Simulation summary

compound; case; functional; remark; C 1s XPS binding energy referred to the vacuum level of the surface before adsorption and calibrated to a single measured peak [eV]
OH-terminated amorphous SiO₂ (4.1 OH nm⁻²); "C atom (in a molecule with no bond to the surface; bonded to 2 H, O and C) of intact adsorbed BuOH, coverage 0.69 per nm²"; PBEsol ΔSCF on r²SCAN+rVV10 geometries; "its lab check passed, but had no case like this; one small patch, and a learned potential made the glass; the surface is metastable, as it has a lower form"; 291.89